First-principles data

Q: What does r2SCAN give for Al3Sc (space group Pm-3m) (L12 structure, uniaxial-strain loading normal to (111) (transverse strains zero))?
A: The energy relative to the unstrained structure at 18% tensile strain is 212.7 meV per atom, the energy relative to the unstrained structure at 21% tensile strain is 264.2 meV per atom and the energy relative to the unstrained structure at 24% tensile strain is 314.9 meV per atom.

Task: estimate the LAK with a full core hole on r2SCAN geometries result for an O atom (neighbours Ga at 1.88 Å (which has 5 O), Ga at 1.91 Å (5 O), In at 2.20 Å (6 O), In at 2.46 Å (6 O)) in a-In-Ga-O (cation ratio In:Ga = 2:1) (defect-free, melt-quenched sample 7, broadened by 1 eV, energy scale aligned to the experimental peak of ZnO) (remark: such values missed their lab check; a learned potential made the glass).
Answer: O K-edge absorption onset at a cross section of 0.25 Mb 532.43 eV, centre of gravity of the oxygen K-edge X-ray absorption spectrum over 528–548 eV 538.95 eV, E_peak (O K-edge XAS, peak 1 of 3) 534.2 eV, O K-edge absorption peak energy (2nd of 3 peaks) 538.7 eV and O K-edge absorption peak energy (3rd of 3 peaks) 542.2 eV

Task: estimate the LAK on r2SCAN geometries result for an O atom (bonded to 3 In and 1 Zn; 3.85 Å from the defect) at interstitial H (charge -1; as a hydroxyl; nearest metals Zn at 2.5 Å, In at 2.5 Å, Zn at 2.6 Å, In at 2.7 Å and Zn at 2.7 Å) in a-In-Zn-O (cation ratio In:Zn = 1:3) (remark: such values missed their lab check; a learned potential made the glass; it may ionize in a larger cell; metals trap two of the electrons, and in HSE06 such forms are almost never as stable as charge +1).
Answer: C_Q(¹⁷O) -1.61 MHz

Q: What does RPBE//rev-vdW-DF2 give for the reaction SiN(C(CH3)(NCH3))(CH3)* → Me-amd* + Si* on Ni/Si-terminated NiSi(010) (axes b < a < c) (Me-amd: N,N'-dimethylacetamidinate) (remark: not checked against measurements)?
A: The reaction energy E_rxn, non-interacting separate adsorbates is -0.25 eV.

Task: estimate the G0W0@ωB97X-D3(BJ)//ωB97X-D3(BJ) result for gaseous AlMe(NMe2)2 (name: bis(dimethylamido)(methyl)aluminium) (remark: not checked against measurements).
Answer: binding energy of occupied level 2, counted from the highest, with levels of like energy grouped 8.7 eV, binding energy of occupied level 3, counted from the highest, with levels of like energy grouped 10.6 eV, binding energy of occupied level 4, counted from the highest, with levels of like energy grouped 11.5 eV, binding energy of occupied level 5, counted from the highest, with levels of like energy grouped 12.8 eV, binding energy of occupied level 6, counted from the highest, with levels of like energy grouped 13.0 eV and binding energy of occupied level 7, counted from the highest, with levels of like energy grouped 13.7 eV

Task: estimate the HSE06 result for a pair made of nitrogen at the arsenic position and sulfur at the arsenic position (NAs–SAs) in cubic GaAs (charge 0, spin 1/2, about Cs symmetry, nucleus: Ga with 1 S at 2.42 Å and 3 As at 2.44 to 2.45 Å, 4.46 Å from the atom with the most spin) (remark: this charge is never the stable one; probably depends on the cell's size; rough, as it's sensitive to the k-mesh; the isotropic part lacks core polarization).
Answer: A_iso(⁶⁹Ga) 171 MHz and ⁶⁹Ga anisotropic hyperfine parameter b (A∥ = a + 2b) 5.59 MHz

Q: What does HSE06 + one-dimensional multiphonon theory give for a pair made of oxygen at the carbon position and the hydrogen interstitial (O(C)–H(i)) in 4H-SiC (C site with quasi-cubic stacking, spin magnetic moments of 1 μB in the 0 charge state and 0 μB in the -1 charge state, with the 0 state in a metastable atomic configuration) (remark: one vibration describes it poorly; such values missed their lab check badly, and real capture can be far faster)?
A: The direct multiphonon electron capture cross-section at room temperature, charge state 0 is 6.7e-18 cm², the direct multiphonon electron capture cross-section at 150 K, charge state 0 is 1.2e-21 cm², the direct multiphonon electron capture cross-section at 450 K, charge state 0 is 1.3e-16 cm², the direct multiphonon rate coefficient for electron capture at room temperature into the defect with initial charge q = 0 is 1.3e-10 cm³/s and the thermal activation energy of σn near 300 K, electron capture at q = 0 is 0.23 eV.

Task: estimate the PBEsol result for the band of the Si-O stretch of OH bonded to Si (mixed with the motion of the slab's own bonds; 2 modes per cell) at the reacting site after the step O-H* + Si(nPr)Cl3 → O-SiCl3* + C3H8 on α-cristobalite SiO2(101) with 4.9 single silanols per nm² (1.6 nm² cell) (remark: not checked against measurements; the product may have lower forms; rough, from few k-points).
Answer: IR intensity per cell summed over both in-plane directions 160 km/mol

Q: What does HSE06 give for a pair made of zirconium at the hafnium position and the copper interstitial (Zr(Hf)–Cu(i)) in monoclinic HfO2 (space group P2_1/c) (ground-state configuration in each charge state) (remark: not checked against measurements)?
A: The relaxation volume of the defect with charge +2, electron chemical potential at the VBM is 7.4 Å^3 and the relaxation volume (charge state +2, electron reservoir at the CBM) is 7.5 Å^3.

Q: What does rev-vdW-DF2 give for the band of the antisymmetric deformation of CH3 bonded to Al (2 modes per cell) at the reacting site after the step O-H* + O-AlMe2* → (O)2AlMe* + CH4 (earlier: AlMe3 monomer binds at O-H and loses Me as CH4) on a-InGaZnO4 with 6.9 surface OH sites per nm² (simulation cell of 1.2 nm²) (remark: not checked against measurements; one small patch, and a learned potential made the glass; the product may have lower forms)?
A: The surface-normal component of the infrared intensity per cell is 2.6 km/mol.

Q: What does r2SCAN give for an O atom (neighbours Ga at 1.84 Å (which has 4 O), Ga at 1.86 Å (4 O), Ga at 1.87 Å (3 O); 2.72 Å from the defect) at interstitial H (charge -1; as H on metal; nearest metals Ga at 1.5 Å, Ga at 2.6 Å, Ga at 2.6 Å, Ga at 2.7 Å and Ga at 3.4 Å) in Ga2O3 in the amorphous phase (remark: such values missed their lab check; a learned potential made the glass; usually not the lowest form at this charge)?
A: The C_Q(¹⁷O) is 5.30 MHz and the electric-field-gradient (EFG) asymmetry η is 0.22.

Task: estimate the HISS result for Zn substituting for Hf near the a-HfO2/a-InGaZn4O7 interface (2.5 Å deep in the a-HfO2 layer measured from interface 1, bonded to 7 O) (remark: one site in one model; involves a charge at which the stack's own anions bond to each other; not converged with the cell's size; the same calculation in HSE06 missed its lab check).
Answer: Et − Ev (+2/-2), a-InGaZn4O7 2.25 eV

Task: estimate the r2SCAN+rVV10 result for B3-type GaN with cation-site occupancies of 4.17% Li and 8.33% Hf (no applied stress, one SQS realization with cell contents Ga42Hf4Li2N48) (remark: not checked against measurements).
Answer: cell parameter a 4.531 angstrom

Task: estimate the PBE0-D3(BJ)/SMD//B3LYP-D4 result for aqueous-phase Si–O bond cleavage by H2O, aided by NH3, in the SiO_xN_y model cluster Si(NH2)2(OH)-OSiH3 (3 added explicit waters, c(etchant) = 1 mol/L, associative path instead of the lowest path located) (remark: this method missed its lab check).
Answer: Gibbs energy of activation at 25 °C taken as the largest increase from the reactants or any preceding minimum 78.1 kJ mol⁻¹

Task: estimate the optB88-vdW//rev-vdW-DF2 result for the reaction Zr(MeCp)2* + H* → Zr(MeCp)* + MeCpH* on Si-terminated ZrSi2(021) (axes c < a < b) (MeCpH: 1-methylcyclopentadiene) (remark: the same calculation in rev-vdW-DF2 missed its lab check; the saddle is only one stage's, and another may be higher; DFT didn't follow the whole path).
Answer: reaction barrier referenced to the separately adsorbed reactants 2.17 eV

Task: estimate the HSE06 on r2SCAN+rVV10 geometries result for TiO2:Lu,Ta (α-PbO2 type, 1 Lu_Ti + 1 Ta_Ti per 16 f.u.) (lowest-energy configuration found, zero stress, space group P1) (remark: not checked against measurements; the α-PbO2-type cell's phonons weren't tested; 4f levels left out).
Answer: theoretical electronic band gap 4.34 eV

Task: estimate the DD-r2SCAN result for a pair made of gallium at the aluminum position and a nitrogen vacancy defect (GaAl–VN) in wurtzite AlN (space group P6_3mc) (net magnetization 0 μB (q = +1), 1 μB (q = 0)) (remark: from an extrapolated curve; such barriers missed their lab check, and real ones can be far lower).
Answer: classical electron-capture energy barrier from the crossing of the configuration-coordinate curves, initial charge +1 0.42 eV

Q: What does HSE06 give for a pair made of substitutional carbon and substitutional tellurium (CSi–TeSi) in diamond cubic Si (charge +1, spin 1/2, about C3v symmetry, nucleus: Te with 3 Si at 2.58 Å, part of the defect, 2.97 Å from the atom with the most spin) (remark: sensitive to the k-mesh)?
A: The local spin population from Voronoi analysis is 0.057 electrons, the local s-channel spin population (PAW-sphere projection) is 0.020 electrons, the local p-channel spin population (PAW-sphere projection) is 0.028 electrons and the atomic d spin population ρd (PAW sphere) is 0.003 electrons.

Task: estimate the r2SCAN ΔSCF result for a Ga atom (neighbours O at 1.79, 1.80, 1.85 and 1.95 Å; nearest metal Ga at 2.73 Å; 2.97 Å from the defect) at interstitial H (charge +1; as a hydroxyl; nearest metals Ga at 2.4 Å, In at 2.6 Å, Ga at 2.7 Å, Ga at 2.9 Å and Ga at 3.0 Å) in a-In-Ga-O (cation ratio In:Ga = 1:5) (remark: not checked against measurements; a learned potential made the glass; without the cell's charged background, about 0.2 eV higher per unit of positive charge).
Answer: gallium 2p core-level binding energy minus its mean value in the film without defects 0.03 eV

Task: estimate the transition-state theory with Eckart tunneling on PW6B95-D3(BJ)//ωB97X-D3(BJ) result for the gas-phase protolysis SiH2Cl2 + HBr → SiH2BrCl + HCl (remark: the same calculation in ωB97M-V missed its lab check on rates).
Answer: log₁₀[k∞(100 °C)/(cm³ molec⁻¹ s⁻¹)] -32.5, log₁₀[k∞(200 °C)/(cm³ molec⁻¹ s⁻¹)] -28.3, log₁₀[k∞(300 °C)/(cm³ molec⁻¹ s⁻¹)] -25.5 and log₁₀[k∞(400 °C)/(cm³ molec⁻¹ s⁻¹)] -23.6

Q: What does ωB97M-V/SMD//B3LYP-D4 with 12 explicit outer waters give for the aqueous half-reaction [WO2F2(OH)(H2O)]⁻ + H⁺ + e⁻ ⇌ [WOF2(OH)2]⁻ + H2O (remark: the method's mean absolute error on like measurements is 0.19 V)?
A: The standard electrode potential vs SHE is -0.57 V.

Task: estimate the r2SCAN result for an O atom (bonded to 2 Ga and 1 Zn; 2.37 Å from the defect) at interstitial H (charge -1; as H on metal; nearest metals Ga at 1.6 Å, Zn at 1.8 Å, Ga at 3.1 Å, In at 3.2 Å and Ga at 3.3 Å) in a-In–Ga–Zn–O with cation ratio In:Ga:Zn = 1:3:2 (remark: such values missed their lab check; a learned potential made the glass; usually not the lowest form at this charge).
Answer: C_Q(¹⁷O) 5.41 MHz and electric-field-gradient (EFG) asymmetry η 0.17

Q: What does r2SCAN give for Au at the coincidence interface of Ru(0001) with O-terminated α-quartz SiO2(0001) (substituting on the most compressed Ru site, one solute atom per 0.82 nm², matched at 13:4 surface cells, rotated by 13.9°, SiO2 strained by -0.9% and -0.9%) (remark: not checked against measurements; an idealized interface, with no sites tried inside the SiO2)?
A: The segregation energy relative to a substitutional site in bulk Ru (negative = favorable segregation) is -0.18 eV.

Task: estimate the RPBE on r2SCAN geometries result for nickel at the titanium position (NiTi) in Ti2CN (space group I4_1/amd) (ordered alloy) (remark: not checked against measurements).
Answer: dissolution energy of Ni with elemental bulk Ni and Ti as reference states 4.73 eV